First-principles data

compound	symmetry	case	method	result
IrGe	P6_3/mmc, No. 194	-	DFT (r2SCAN)	electronic density of states near the Fermi level (within about 0.2 eV) 0.343 states/eV per atom; average vF 8.781 10⁵ m/s; Voigt–Reuss–Hill shear modulus 77.22 GPa; Young's modulus (Voigt–Reuss–Hill average) 205.9 GPa; E − E(Pnma) 57.42 meV atom⁻¹; isotropic Poisson ratio (VRH) 0.333
hexagonal GST-147	-	-	r2SCAN+rVV10	volume 32 Å^3/atom
Zn4FeZr5	P4/mmm, No. 123	-	mBEEF	electronic density of states near the Fermi level (within about 0.2 eV) 0.425 states/eV per atom; spin polarisation near the Fermi level 9.48 %; largest atomic spin magnetic moment 1.616 Bohr magnetons
ScYLa2O6	P-6m2, No. 187	-1% [0001] uniaxial strain	hybrid DFT (HSE06)	⟨ε⊥⟩ 0.193 %